Simulation summary

Crystal	Space group	Case	Functional	Remark	Ionisation energy by DD-RSH-CAM at the most stable face [eV]	Electron affinity by DD-RSH-CAM [eV]
MgBe2Se3	Cmc21	(100) surface	DD-RSH-CAM, as a correction to r²SCAN	-	7.13	2.17
ZnBeGe₂N₄	Pc, No. 7	(100) slab	DD-RSH-CAM, as a correction to r²SCAN	from the mean of two faces 0.6 eV apart	7.11	2.50
Zn₂GaO₂N	Cmc2₁, No. 36	(010) slab	DD-RSH-CAM, as a correction to r²SCAN	-	7.01	3.85
AgMg2GaSe4	Pmn21	(110) surface	DD-RSH-CAM, as a correction to r²SCAN	about 0.3 eV less on a face of like energy	6.90	3.63